First-principles data

formula & case & method & remark & removal energy at the easiest site found, with any ligands taken from the surface [eV] \\
\hline
GaAs(110) (initially clean) + 4.4 HCl(ads) per nm² & removal of one surface atom as AsCl3(g), 1.35 nm² cell & rev-vdW-DF2//r2SCAN+rVV10 & not checked against measurements; an upper bound & 4.82 \\
Cl/4H-SiC(11$\bar{2}$0) at 1.9 Cl per nm², starting from the bare surface & removal of one surface atom as SiCl(g), 1.07 nm² cell & RPBE//r2SCAN+rVV10 & not checked against measurements; an upper bound & 4.35 \\
clean Ru(10$\bar{1}$0) surface after uptake of 8.7 I atoms/nm² & removal of one surface atom as RuI(g), 0.92 nm² cell & RPBE//r2SCAN+rVV10 & not checked against measurements; an upper bound; its electronic state is in doubt; r2SCAN+rVV10's magnetism here may be an artefact & 5.14 \\
restructured a-Si$_{3}$N$_{4}$ bearing F and NH, with 5.2 N nm⁻² each replaced by 3 F & removal of one surface atom as SiF4(g), 1.16 nm² cell & HSE06//r2SCAN+rVV10 & not checked against measurements; a rebuilt layer, which a real surface needn't reach; an upper bound; one patch of a glass that a learned potential made & 1.95 \\
clean p(2×2)-reconstructed Si(100) surface with asymmetric (buckled) dimers after uptake of 13.5 I atoms/nm² & removal of one surface atom as SiI4(g), 1.18 nm² cell & HSE06//r2SCAN+rVV10 & not checked against measurements; a rebuilt layer, which a real surface needn't reach; an upper bound & -1.22 \\
initially bare InP(110), after adsorbing 4.1 Br per nm² & removal of one surface atom as InBr3(g), 1.47 nm² cell & r2SCAN+rVV10 & not checked against measurements; a rebuilt layer, which a real surface needn't reach; an upper bound & 3.75 \\
fluorinated MgO(111) with 13.1 bridging F per nm² and 6.6 adsorbed HF per nm² & removal of one surface atom as MgF2(g), 0.92 nm² cell & RPBE//r2SCAN+rVV10 & not checked against measurements; a rebuilt layer, which a real surface needn't reach; an upper bound & 3.29 \\
rearranged form of fluorinated monoclinic HfO2(-111), with F, after adsorbing 4.6 HF per nm² & removal of one surface atom as HfF4(g), 1.31 nm² cell & r2SCAN+rVV10 & not checked against measurements; a rebuilt layer, which a real surface needn't reach; an upper bound & 2.14 \\
initially bare c-TaN(100), with 5.2 N per nm² each exchanged for 3 Cl & removal of one surface atom as TaCl5(g), 0.77 nm² cell & rev-vdW-DF2//r2SCAN+rVV10 & not checked against measurements; a rebuilt layer, which a real surface needn't reach; an upper bound; r2SCAN+rVV10's magnetism here may be an artefact; the slab may be too thin; the starting surface has a lower form & 8.33 \\
SrTiO$_{3}$(001) (tetragonal, SrO-terminated), bare before adsorption of 5.0 HBr per nm² & removal of one surface atom as SrBr2(g), 1.21 nm² cell & r2SCAN+rVV10 & not checked against measurements; a rebuilt layer, which a real surface needn't reach; an upper bound & 3.75 \\
NiSi(010) (Pnma, b < a and b < c) with 21.3 O atoms per nm² adsorbed on the clean surface & removal of one surface atom as NiO(g), 1.13 nm² cell & rev-vdW-DF2//r2SCAN+rVV10 & not checked against measurements; a rebuilt layer, which a real surface needn't reach; an upper bound; the starting surface has a lower form & 8.46 \\
initially bare Si0.5Ge0.5(100), with buckled dimers (p(2×2)), after adsorbing 6.5 H per nm² & removal of one surface atom as SiH4(g), 1.23 nm² cell & r2SCAN+rVV10 & not checked against measurements; an upper bound; one random arrangement of the alloy & 4.23 \\